DFT results

With r²SCAN+rVV10, we obtain for orthorhombic Sb2O2(SO4) (P21212) a B/G ratio of 1.56, a v_l of 3.41 km s⁻¹, a shear wave velocity of 2.00 km s⁻¹, an average elastic wave velocity v_m of 2.22 km s⁻¹, a Debye temperature of 269 K and a minimum phonon thermal conductivity of 0.68 W/mK.